First-principles data

* tetragonal ordered Ge0.25Si0.75 (P-4m2), Ag substitutional on Si (AgSi), ordered alloy, Wyckoff position 2g with 2 Si and 2 Ge neighbors at an average distance of 2.38 Å: r²SCAN (remark: may be far off, from a poor partition) Bader charge of the Ag atom in charge state 0 -0.37 e, Bader charge of the Ag atom in charge state -1 -0.39 e
* cubic iridium (Fm-3m), suspended (100)-oriented film, 1.35 nm in thickness,, 7-atomic-layer film with current flowing along [011] at 300 K: PBEsol + non-self-consistent spin-orbit coupling on rescaled r2SCAN geometries (remark: not checked against measurements) conductance per unit width in the ballistic limit 24.6 G₀/nm, ballistic electrical conductance divided by cross-section area 1.42 ×10¹⁵ S/m², ballistic conductance per area normalized to the bulk value 0.732, CRTA conductivity divided by the bulk value at identical τ 0.574
* reactant complex (RC) for the addition reaction RuOF4 + NH3 → Ru(NH2)(OH)F4 in the gas phase, multiplicity: singlet: ωB97X-D3(BJ) ΔS with respect to the free reactants at 298 K and 1 bar -139.9 J/(mol K), total Hirshfeld charge of the reactant 1 fragment -0.32 e
* Ne–V pair (neutral atoms, isolated), lowest-energy electronic solution found, head-on encounter, energy as ECM: scalar-relativistic MP2 (remark: not checked against measurements) apsis of the collision at 1 eV 1.854 Å, apsis of the collision at 3 eV 1.610 Å, apsis of the collision at 10 eV 1.349 Å, apsis of the collision at 30 eV 1.104 Å, apsis of the collision at 100 eV 0.810 Å, apsis of the collision at 300 eV 0.586 Å
* reaction CH2ClI(g) → CHClI(g) + H(g): B2GP-PLYP-D3(BJ)//ωB97X-D3(BJ) (remark: not checked against measurements) energy required to break the bond at T = 0 K 4.00 eV
* α-quartz SiO2(0001) with 9.7 geminal silanols per nm², band of the Si-O stretch of OH bonded to Si (the higher in wavenumber of 2 such; one mode per cell), simulation cell of 1.4 nm²: GGA-PBEsol (remark: not checked against measurements) infrared intensity I⊥ (per cell, field perpendicular to the surface plane) 180 km/mol
* Bi_4 cluster on the clean α-Al2O3(0001) surface, most stable configuration found, no reaction with the surface: GGA-PBEsol (remark: the same calculation in r2SCAN+rVV10 missed its lab check) Eb/n relative to isolated adatoms (positive = attractive) 1.63 eV, detachment energy of one atom to an isolated adatom 2.34 eV, binding energy per atom relative to free atoms (positive = bound) 2.63 eV, energy to split into supported clusters of 2 and 2 atoms 2.11 eV
* LiNbO3 (R3c), LiNbO3-type structure, in tension along [10-11], other stresses relaxed: RPBE (remark: the structure may change to another form before the highest stress) Cauchy stress at 7.5% tensile strain 4.79 GPa, Cauchy stress at 8.1% tensile strain 4.75 GPa, Cauchy stress at 8.8% tensile strain 4.73 GPa
* clean Co(0001), reaction MoO2Cl2 → MoOCl2* + O* at a full inhibitor layer of acetylacetone (enol) (bound by Hacac → C5H7O2* + ½ H2; 2.7 per nm²), less one molecule per cell,, supercell area of 1.47 nm²: optB88-vdW//r2SCAN+rVV10 (remark: not checked against measurements) reaction energy with the products still adsorbed, referenced to the separated reactants -1.55 eV
* Mo(110)/a-Al2O3/Mo(110) MIM structure with 6.2 added oxygen atoms per nm², O atom (bonded to 1 Al at 1.87 Å and 3 Mo at 2.06 to 2.29 Å; 2.9 Å from the defect's centre; 1.4 Å outside the electrode's outer plane) at interstitial H (1.1 Å outside the electrode's outer plane) in a stack: PBEsol ΔSCF on r2SCAN geometries (remark: atoms' shifts narrowly missed their lab check; one small model of the interface; the stack has a lower, rebuilt form; the shift's zero is unsure by a few tenths of an eV) ΔEB(O 1s) relative to the mean EB 3 to 5.5 Å from the metal in amorphous Al2O3 without the defect -0.92 eV, initial-state part of the O 1s XPS chemical shift, measured from the mean line position 3–5.5 Å away from the metal in amorphous Al2O3 with the defect absent 0.63 eV, total minus initial-state O 1s binding-energy shift, both referenced to the average 3–5.5 Å from the metal in amorphous Al2O3 without the defect -1.55 eV
* wurtzite GaN alloyed with B at 4.17% of the cation sites, film orientation (0001), 0% biaxial strain, single quasi-random Ga46B2N48 supercell, mono-domain: r²SCAN (remark: the same calculation in r2SCAN+rVV10 missed its lab check) d33,eff of a clamped film along the film normal 1.65 pm/V
* exit-channel complex of the gas-phase AlH(CH3)2 + Si2Cl6 → AlH(SiCl3)(CH3) + SiCl3CH3 silylation, multiplicity: singlet: ωB97X-D3(BJ) ΔS with respect to the free reactants at 298 K and 1 bar -167.6 J/(mol K), bond length d_Al–Cl of the additional bond between the two reacting species 2.50 Å, Mayer bond index of the additional Al–Cl bond joining the two reactants 0.37, total Hirshfeld charge of the reactant 1 fragment -0.02 e
* pyridine adsorbed on Si(110), with one H on each top Si atom, not dissociated, surface concentration 0.80E14 cm-2: r2SCAN+rVV10 (remark: not checked against measurements) adsorption energy (negative if bound) -0.36 eV
* CHNH on the Si-terminated (10-12) surface of NbSi2: rev-vdW-DF2 net Bader charge of the adsorbate -1.48 e, adsorption-induced work function change at a coverage of one adsorbate per 1.53 nm² -0.33 eV, maximum harmonic vibrational wavenumber of the adsorbate 3374 1/cm
* amorphous In-Ga-Zn oxide (In:Ga:Zn = 1:3:2), O atom (bonded to 1 In and 2 Ga at 1.85 to 2.08 Å), defect-free, quenched sample 2: r²SCAN (remark: such values missed their lab check; a learned potential made the glass) nuclear quadrupole coupling constant C_Q of ¹⁷O 4.91 MHz, asymmetry parameter of the nuclear quadrupole interaction 0.37
* stepped 4H-SiC(0001) surface with bilayer steps, H-terminated except at the reaction site, reaction SiH2Cl2(g) → SiH2Cl* + Cl* (dissociative adsorption; SiH2Cl goes to the C atom and Cl to the Si atom) at an atom of a step's edge and a top atom bonded to it (bare C and bare Si), surface supercell of 2.62 nm²: r2SCAN+rVV10 (remark: this method missed its lab check on barriers; no saddle was found; the barrier from the intact adsorbed state is unknown) ΔE‡ (from the start of the path) 0.00 eV
* Cl/Si(001)-(2×1), reaction GeH4(g) + Cl* → GeH3* + HCl(g) (exchange with a surface group; the two bonds swap partners) at a surface Ge atom next to Si, surface supercell of 2.36 nm²: transition-state theory on rev-vdW-DF2//r2SCAN+rVV10 (remark: not checked against measurements) log rate (base 10, s⁻¹ per free site) with the gas at 1 Torr as the initial state, at 400 °C -6.8, log rate (base 10, s⁻¹ per free site) with the gas at 1 Torr as the initial state, at 600 °C -4.5, log rate (base 10, s⁻¹ per free site) with the gas at 1 Torr as the initial state, at 800 °C -3.0, log rate (base 10, s⁻¹ per free site) with the gas at 1 Torr as the initial state, at 1000 °C -1.9
* ZrAl3 (I4/mmm), (112) surface, outer planes as cut: Al2/AlZr/Al2/AlZr at depths of 0.0/0.7/1.3/2.0 Å, axes: 4.0 × 4.0 × 17.3 Å: rev-vdW-DF2 (remark: not checked against measurements) surface energy (at mid-range chemical potentials) 1.60 J/m^2, surface energy (Al-poor limit) 1.66 J/m^2, surface energy (Al-rich limit) 1.55 J/m^2
* substitutional Ir on the Mo site in freestanding 2H-MoTe2 monolayer: dielectric-dependent range-separated hybrid r2SCAN (remark: such values missed their lab check) transition level ε(0/1+) measured from the VBM 0.66 eV, donor ionization energy (0/1+) 1.24 eV, ε(+1/0) vs. vacuum -4.74 eV, acceptor ionization energy (1-/0) 1.42 eV, transition level ε(1-/0) measured down from the CBM 0.48 eV, ε(0/-1) vs. vacuum -3.98 eV
* beta-silicon nitride, Tc substitutional on Si (TcSi), ground-state structure at each charge state q: HSE (remark: the supercell may bias an open shell's anisotropy; not checked against measurements) hydrostatic strain-induced shift in formation energy for charge state q = +1 at ΔV/V = -1.5%, with EF at the valence band maximum 158 meV, hydrostatic strain-induced shift in formation energy for charge state q = +1 at ΔV/V = +1.5%, with EF at the valence band maximum -158 meV, E_form(ε_biax = -2%) − E_form(ε_biax = 0), (001) plane, q = +1, EF = EV 217 meV, E_form(ε_biax = +2%) − E_form(ε_biax = 0), (001) plane, q = +1, EF = EV -293 meV, strain-induced shift in formation energy for the lowest-energy defect orientation, uniaxial stress along [100], -1% strain, q = +1, EF = E_VBM -12 meV, strain-induced shift in formation energy for the lowest-energy defect orientation, uniaxial stress along [100], +1% strain, q = +1, EF = E_VBM -89 meV
* amorphous InGaZnO4 of low density (5.53 g/cm³), O atom (bonded to 1 In, 1 Ga and 2 Zn; to 1 In, 1 Ga and 1 Zn without the defect; 3.66 Å from the defect) at interstitial H (charge -1; as H on metal; nearest metals Ga at 1.7 Å, Ga at 2.0 Å, Zn at 2.9 Å, Ga at 2.9 Å and Ga at 3.4 Å): r²SCAN (remark: not checked against measurements; a learned potential made the glass; usually not the lowest form at this charge; includes a lasting rearrangement of the glass; without the cell's charged background, about 0.2 eV higher per unit of positive charge; with the core hole its sign may differ) O 1s XPS binding energy shift (initial-state approximation) referenced to the mean of all O sites in the defect-free film -0.38 eV, O 1s binding energy shift without final-state effects, relative to the same atom in the absence of the defect -0.19 eV
* surface reaction Mo(acac)2(ads) + O(ads) → Mo(CH3C(O)CC(CH3)O)(acac)(ads) + OH(ads) on Mo(110), acac: acetylacetonate: optB88-vdW//rev-vdW-DF2 (remark: the same calculation in rev-vdW-DF2 missed its lab check; the barrier may be too low, as DFT didn't follow the whole path) E_act vs. separately adsorbed reactants 1.70 eV
* clean W(110), surface W atom (bonded to 10 W, and to F of the adsorbate; 0.1 Å above the adsorbate-free surface's top heavy atom; one of 2 alike) beside adsorbed atomic F, adsorption density 0.88 nm⁻²: r2SCAN ΔSCF on r2SCAN+rVV10 geometries (remark: its lab check passed, but had no case like this) W 4f7/2 core-level binding energy relative to EF (calibrated against one experimental peak) 31.42 eV, W 4f7/2 BE shift from the substrate signal 0.03 eV, initial-state contribution to the W 4f7/2 core-level shift relative to the substrate peak 0.19 eV, final-state contribution to the W 4f7/2 core-level shift relative to the substrate peak -0.16 eV
* rock-salt TiN (Fm-3m), (110) top surface, current along [1-10], single crystal with fully diffuse surfaces: r2SCAN + a Boltzmann size-effect model (remark: not checked against measurements; its bulk resistivity comes from a calculation that missed its lab check) film resistivity ρ at t = 5 nm, T = 295 K 24.6 micro-ohm cm, film resistivity ρ at t = 10 nm, T = 295 K 20.1 micro-ohm cm, film resistivity ρ at t = 20 nm, T = 295 K 18.1 micro-ohm cm
* IrBr2 + O⁻ channel of DEA to gaseous IrOBr2: PBE0-D3(BJ)//ωB97X-D3(BJ) (remark: not checked against measurements) 0 K thermochemical limit for the reaction 2.91 eV
* hydroxylated (-111) face of monoclinic-phase HfO2 bearing 2.3 terminal and 2.3 bridging OH groups per square nanometer, intact adsorbed Ta(NMe2)5, adsorption density 0.76 nm⁻²: r2SCAN on r2SCAN+rVV10 geometries (remark: at best metastable, as a reacted form is lower) adsorbate-induced vacuum level shift relative to the adsorbate-free surface -0.37 eV
* the reaction NH2* → NH* + H* on Ru(0001): r2SCAN+rVV10//rev-vdW-DF2 (remark: not checked against measurements) ΔE of reaction with adsorbates at infinite separation -0.77 eV
* a (001) superlattice of rutile TiO2 and SiO2, 1 and 1 cation planes in turn, stress-free, space group Cmmm, the ideal rutile cell's axes a ≤ b, single domain at 0 K and fixed strain: r2SCAN+rVV10 with PBEsol's Born charges and ε∞ (remark: this method missed its lab check; functionals disagree over twofold along one direction; undoped rutile TiO2 comes out much too soft) avg. static dielectric constant κ 59.3, static εr normal to the layers 125, εs along a 26.3, εb(0) 26.3, static relative permittivity along the c axis 125
* an O vacancy holding two H in amorphous In-Ga-Zn oxide (In:Ga:Zn = 2:1:2): HSE (remark: a learned potential made the glass; not checked against measurements) standard deviation over sites of the lowest single-hop migration barrier for H moving between metal atoms, charge state 0 0.16 eV
* monoclinic arsenic triselenide, F substitutional on Se (FSe), occupying the 4e lattice site, which has 2 arsenic nearest neighbours at 2.41 Å on average, with atoms exchanged with the pure elemental phases: rev-vdW-DF2 with HSE06 band edges (remark: not checked against measurements) defect formation energy at mid-gap -1.70 eV, q minimizing the formation energy E_f(q) at EF = Eg/2 above the VBM 1 e
* wurtzite Al0.67Sc0.33N alloyed with In at 16.7% of the cation sites, stress-free, Al24Sc16In8N48 SQS supercell, one configuration: r2SCAN+rVV10 effective coordination number of N 3.7, mean bond length at N sites 1.981 Å
* reaction InHFCl(g) → InHCl(g) + F(g): CCSD(T)//ωB97X-D3(BJ) (remark: not checked against measurements) energy required to break the bond at T = 0 K 4.84 eV